Calculations on the gas-phase reaction Ru(vtms)(CO)4 → Ru(vtms)(CO)3 + CO (vtms: vinyltrimethylsilane) with a collision-limit estimate on PBE0-D3(BJ) (remark: not checked against measurements) yield a log10(k∞,max/s⁻¹) at 200 °C of 3.0, a log10(k∞,max/s⁻¹) at 300 °C of 5.5 and a log10(k∞,max/s⁻¹) at 400 °C of 7.3.